Computed values

Within rigid-ion Morse (force field), LiZn2ScO4 (I-42m) is found to have an elastic modulus C44 of 49.17 GPa and a Poisson's ratio ν_H in the Hill approximation of 0.400.
Co1 Pt3 (I4/mmm) was studied in EAM (force field), where its elastic modulus C44 equals 103.7 GPa, its Poisson's ratio ν_H in the Hill approximation equals 0.373, its longitudinal sound velocity v_l (polycrystalline) equals 4.518 km/s, its polycrystalline transverse sound velocity equals 2.033 km/s and its Debye temperature Θ_D from the average sound velocity equals 283.6 K.
KGeP (R3m) was studied in PET-OMAD-S (machine-learned potential), where its elastic modulus C44 equals 21.12 GPa, its Poisson's ratio ν_H in the Hill approximation equals 0.230, its longitudinal sound velocity v_l (polycrystalline) equals 4.635 km/s, its polycrystalline transverse sound velocity equals 2.746 km/s and its Debye temperature Θ_D from the average sound velocity equals 310.8 K.
SrAuLiSi2 (I-4m2) was studied in PET-OMAD-S (machine-learned potential), where its elastic modulus C44 equals 60.97 GPa, its Poisson's ratio ν_H in the Hill approximation equals 0.219, its longitudinal sound velocity v_l (polycrystalline) equals 4.644 km/s, its polycrystalline transverse sound velocity equals 2.785 km/s and its Debye temperature Θ_D from the average sound velocity equals 344.6 K.
B1 Mg3 N3 (P4/mmm) was studied in PET-MAD-S 1.6 (machine-learned potential), where its elastic modulus C44 equals 18.06 GPa, its Poisson's ratio ν_H in the Hill approximation equals 0.315, its longitudinal sound velocity v_l (polycrystalline) equals 8.150 km/s, its polycrystalline transverse sound velocity equals 4.238 km/s and its Debye temperature Θ_D from the average sound velocity equals 640.8 K.
Cu1 Ga2 Pd1 Ti2 (P-6m2) was studied in PET-OMAD-S (machine-learned potential), where its elastic modulus C44 equals 40.29 GPa, its Poisson's ratio ν_H in the Hill approximation equals 0.321, its longitudinal sound velocity v_l (polycrystalline) equals 5.134 km/s, its polycrystalline transverse sound velocity equals 2.634 km/s and its Debye temperature Θ_D from the average sound velocity equals 360.5 K.
Within PET-MAD-S 1.6+D3(BJ) (machine-learned potential), Ge1 In2 Mg1 N4 (I-42m) is found to have an elastic modulus C44 of 112.2 GPa, a Poisson's ratio ν_H in the Hill approximation of 0.290, a longitudinal sound velocity v_l (polycrystalline) of 6.448 km/s, a polycrystalline transverse sound velocity of 3.505 km/s and a Debye temperature Θ_D from the average sound velocity of 488.8 K.
Within PET-OMAD-S (machine-learned potential), Mg1 Nb1 Pd6 (P4/mmm) is found to have an elastic modulus C44 of 97.66 GPa, a Poisson's ratio ν_H in the Hill approximation of 0.296, a longitudinal sound velocity v_l (polycrystalline) of 5.092 km/s, a polycrystalline transverse sound velocity of 2.739 km/s and a Debye temperature Θ_D from the average sound velocity of 369.7 K.